Calculated properties

With r²SCAN, we obtain for GeIr<sub>2</sub>O<sub>5</sub> [P2<sub>1</sub>/c] a total magnetic moment per atom of 0.00 Bohr magnetons per atom.
Calculations on HgGe<sub>2</sub>Bi<sub>2</sub> [P2<sub>1</sub>/m] with r2SCAN+rVV10 yield a total magnetic moment per atom of 0.00 Bohr magnetons per atom.
With r²SCAN, we obtain for Al<sub>2</sub>FeGe [P2<sub>1</sub>/c] a total magnetic moment per atom of 0.00 Bohr magnetons per atom.
With r2SCAN+U, we obtain for VMgBaF<sub>6</sub> [Cccm] a total magnetic moment per atom of 0.00 Bohr magnetons per atom.
With r2SCAN+rVV10, we obtain for Mn<sub>3</sub>MoAs<sub>3</sub> [P-1] (remark: the magnetic order is undecided) a total magnetic moment per atom of 0.00 Bohr magnetons per atom.
With r²SCAN, we obtain for Sn<sub>12</sub>Fe<sub>4</sub>ThSr<sub>3</sub> [Pm-3n] a total magnetic moment per atom of 0.00 Bohr magnetons per atom.
With r²SCAN, we obtain for Mn<sub>4</sub>Ti<sub>5</sub> [I4/mmm] a total magnetic moment per atom of 0.16 Bohr magnetons per atom.
Calculations on Ni<sub>2</sub>Fe<sub>3</sub>N [C2/m] with r²SCAN yield a total magnetic moment per atom of 1.55 Bohr magnetons per atom.
With HSE, we obtain for K18VAs5S24 [P-4] a total magnetic moment per atom of 0.00 Bohr magnetons per atom.
Calculations on Gd2Mg2O5 [Cmcm] with r²SCAN yield a total magnetic moment per atom of 0.00 Bohr magnetons per atom.
Calculations on ReTi [Pm-3m] with r²SCAN yield a total magnetic moment per atom of 0.00 Bohr magnetons per atom.
Calculations on Mn2VO5 [C2/c] with HSE yield a total magnetic moment per atom of 0.12 Bohr magnetons per atom.
Calculations on Cr<sub>2</sub>SeSI<sub>2</sub> [P2<sub>1</sub>/m] with r2SCAN+rVV10 (remark: the magnetic order is undecided) yield a total magnetic moment per atom of 1.00 Bohr magnetons per atom.
Calculations on Mn<sub>6</sub>Cs<sub>2</sub>GeS<sub>5</sub> [Fmm2] with HSE yield a total magnetic moment per atom of 0.00 Bohr magnetons per atom.
With r2SCAN+U+rVV10, we obtain for MoVF<sub>8</sub> [C2/m] (remark: the magnetic order is undecided) a total magnetic moment per atom of 0.30 Bohr magnetons per atom.
Calculations on ZrAl<sub>2</sub>S<sub>5</sub> [R3m] with r2SCAN+rVV10 yield a total magnetic moment per atom of 0.00 Bohr magnetons per atom.
With r²SCAN, we obtain for RuAg<sub>4</sub>O<sub>5</sub> [I4/m] a total magnetic moment per atom of 0.00 Bohr magnetons per atom.
With r²SCAN, we obtain for InRuCa<sub>2</sub> [P3m1] a total magnetic moment per atom of 0.00 Bohr magnetons per atom.
Calculations on NiW<sub>3</sub> [Cmmm] with r²SCAN yield a total magnetic moment per atom of 0.00 Bohr magnetons per atom.
Calculations on Au<sub>5</sub>Pd<sub>3</sub> [P-6m2] with r²SCAN yield a total magnetic moment per atom of 0.00 Bohr magnetons per atom.
Calculations on Mg2Cd5FeSn4O16 [C2] with r2SCAN+U (remark: the magnetic order is undecided) yield a total magnetic moment per atom of 0.14 Bohr magnetons per atom.
With r2SCAN+rVV10, we obtain for Hf2PNS [P-3m1] a total magnetic moment per atom of 0.00 Bohr magnetons per atom.
With r²SCAN, we obtain for ordered Sn<sub>0.25</sub>Ge<sub>0.25</sub>Si<sub>0.5</sub> [P-1] a total magnetic moment per atom of 0.00 Bohr magnetons per atom.
Calculations on Ni<sub>4</sub>MoP [P2<sub>1</sub>/m] with r²SCAN (remark: the magnetic order is undecided) yield a total magnetic moment per atom of 0.25 Bohr magnetons per atom.